Computed values

| formula | space group | system | functional | remark | net unpaired spin on all aluminum atoms combined [electrons] | net unpaired spin on all oxygen atoms combined [electrons] |
|---|---|---|---|---|---|---|
| theta-Al2O3 | C2/m | vacant aluminum site (VAl), charge state +2, total spin 3/2, Al site with CN = 4 (avg. Al–O 1.77 Å), point group ≈ C1 | PBEsol on HSE06 geometries | a lower, rearranged state exists; the state is in doubt; the ground state is unsure | -0.02 | 3.02 |